{"formula": "LiCdBO3 (110) surface", "sg": "P-1", "case": "8.8 Å thick film", "xc": "r²SCAN+D3(BJ)", "E_vac − E_CBM [eV]": 2.60}
{"formula": "CoNi5Al9", "sg": "R3", "xc": "EAM (force field)", "highest Γ-point phonon frequency of the simulation cell [1/cm]": 330.6, "enthalpy of mixing ΔH_mix from the P-3m1 end members Co2Al3 and Ni2Al3 [meV per atom]": 0.245}
{"formula": "AuAg2 (100) surface", "sg": "Immm", "case": "8.5 Å thick film", "xc": "r²SCAN+SOC", "remark": "doubtful", "work function Φ [eV]": 4.38}
{"formula": "Sc2Pt2Ga3Al", "sg": "Cm", "case": "(010) surface, 6.3 Å film", "xc": "r²SCAN+SOC", "mean density of states in a window of roughly ±0.2 eV centred on EF [states/eV per atom]": 0.646}
{"formula": "Ag4SnSiS2Te4", "sg": "Cm", "xc": "PET-OMAD-S (machine-learned potential)", "atomic volume [Å3/atom]": 27.4}
{"formula": "Ti3Ru4Al", "sg": "I4/mmm", "case": "(100) surface, 10.7 Å film", "xc": "r2SCAN", "work function Φ [eV]": 4.55}
{"formula": "FeMoO4Cl", "sg": "P4/nmm", "xc": "r²SCAN+rVV10", "remark": "not the ground state", "maximum local spin moment [μB]": 4.055}
{"formula": "ordered Hf0.5Zr0.5S0.5Se1.5", "sg": "Cm", "xc": "rVV10", "remark": "doubtful", "average electron effective mass [m_e]": 0.55}